cubic Y2O3, fluorine-germanium pair (F(O)–Ge(Y)), charge -1, spin 1/2, on the Y site with 6 O at a mean 2.28 Å, about C1 symmetry, nucleus: Y with 1 F at 2.22 Å and 5 O at 2.23 to 2.34 Å, 3.48 Å from the atom with the most spin by PBEsol on HSE06 geometries (remark: the isotropic part lacks core polarization) -> isotropic part of the ⁸⁹Y hyperfine tensor -11.2 MHz, axial component b of the ⁸⁹Y hyperfine tensor (where A∥ = a + 2b) -1.74 MHz